First-principles data

LaSc₂Zr in P4/mmm, #123 was studied in r2SCAN, where its density of states at the Fermi energy equals 1.49 per eV per atom.

Fe2NiGa in I4/mmm was studied in r2SCAN, where its density of states at the Fermi energy equals 0.98 per eV per atom.

CrCo₅ in Cm, #8 was studied in r2SCAN, where its density of states at the Fermi energy equals 0.88 per eV per atom.

Within r2SCAN+U, Sr3AgFe2O8 in Pmm2 is found to have a density of states at the Fermi energy of 0.11 per eV per atom.

Pd₂Pt₃Cu₄ in C2/m, #12 was studied in r2SCAN, where its density of states at the Fermi energy equals 0.71 per eV per atom.

Within r2SCAN, Mg4Rh2AlSi in P-6m2 is found to have a density of states at the Fermi energy of 0.34 per eV per atom.

Within r2SCAN, RhO2 in Pa-3 is found to have a density of states at the Fermi energy of 0.33 per eV per atom.

Within r2SCAN, MnPt2Al8 in Immm is found to have a density of states at the Fermi energy of 0.29 per eV per atom.